First-principles data

Cu2SnTe3 (space group Imm2), partner: sapphire(0001), face: (0 1 0) / r2SCAN meta-GGA / W_ad on α-Al2O3(0001) (r2SCAN) 0.19 J m⁻²
HfZrC (space group C2/m) / r2SCAN meta-GGA / W_ad on α-Al2O3(0001) (r2SCAN) 1.10 J m⁻²
CTiZr (space group C2/m, #12) / r2SCAN meta-GGA / W_ad on α-Al2O3(0001) (r2SCAN) 1.80 J m⁻² / interfacial energy with sapphire(0001) (r2SCAN) 2.00 J m⁻² / r2SCAN ratio of work of adhesion on sapphire(0001) to work of cohesion 0.47
MgNi16Y2 (space group R3m, #160) / r2SCAN meta-GGA / W_ad on α-Al2O3(0001) (r2SCAN) 1.84 J m⁻² / r2SCAN ratio of work of adhesion on sapphire(0001) to work of cohesion 0.46